DFT results

optB88-vdW//rev-vdW-DF2 run on CH3C(CH2)CH2 adsorbed on Ru/Si-terminated CsCl-type RuSi(110) (remark: the same calculation in rev-vdW-DF2 missed its lab check) finished: formation energy relative to CH₄(g) and H₂(g) = 2.82 eV
RPBE//rev-vdW-DF2 run on CHCCHCHCC adsorbed on the Ru(101̄1) surface (remark: the same calculation in rev-vdW-DF2 missed its lab check) finished: formation energy relative to CH₄(g) and H₂(g) = 7.14 eV